Simulation summary

With DFT-r2SCAN, we obtain for tetragonal Sr$_{4}$CuAuAs$_{2}$ (P4/mmm) (P4/mmm configuration, 33% heteroatomic pairs) an energy relative to the P4/mmm order with 100% unlike pairs of 123.4 meV/atom.